Computed values

monoclinic Li3Tl2RhO6 in C2/m, monoclinic by r2SCAN => E_form -1.3 eV atom⁻¹
tetragonal Ti4VN4 in I4/m, tetragonal by r2SCAN => E_form -1.7 eV atom⁻¹
Mn3Ge in Pmmn by r2SCAN => E_form -0.1 eV atom⁻¹
orthorhombic Rb2CrBr2Cl2 in Cmce, orthorhombic by r²SCAN+U+rVV10 => E_form -1.8 eV atom⁻¹
tetragonal ScHfRhGa in P4mm, tetragonal by r2SCAN => E_form -0.8 eV atom⁻¹
rhombohedral Tl4SmDy3S8 in R-3m, rhombohedral by r²SCAN+rVV10 => E_form -1.7 eV atom⁻¹
orthorhombic ScNi2Al5 in Immm, orthorhombic by r2SCAN => E_form -0.5 eV atom⁻¹
tetragonal LaRuSbO in P4/nmm, tetragonal by r2SCAN => E_form -1.9 eV atom⁻¹